transition-state theory on HSE06-D3(BJ)//r²SCAN+rVV10 gives the reaction MoH(C5H5)2* + H2 → MoH2(C5H5)* + CpH on amorphous SiO2 with 4.1 OH per nm², carrying the product of O-H* + MoCp2H2 → O-MoH(C5H5)2* + H2 (1.45 nm² cell, gas at 10 Pa) (remark: not checked against measurements; from a constrained structure, not a true saddle; one patch of a glass that a learned potential made; the precursor's own reaction is doubtful; the slab has a lower form; with estimated vibrations) an activation energy of the reaction from the adsorbed state, from the local Arrhenius slope at 250 °C of 1.95 eV, a log10 of the surface reaction rate constant relative to the adsorbed state, k in s⁻¹, T = 250 °C of -7.3 and a log10 of the reactive sticking probability at 250 °C of -19.7.